At the GGA-PBE level, Ti₄Al₂CN (#164) shows a lattice constant a of 3.034 Å, a lattice constant c of 13.67 Å, a density of 4.138 g/cm³, a mean distance to the nearest neighbour of 2.285 Å and a shortest distance between two atoms of 2.092 Å. In the lab, Ti2AlC0.5N0.5 (alloy, hexagonal, P63/mmc) shows a density of 4.2 g/cm³ (polycrystal, experimental density).

At the LAK level, the (100) ordered Ga₀.₂Al₀.₈Sb surface (#44) (slab thickness = 8.7 Å) shows an electron affinity of 3.88 eV.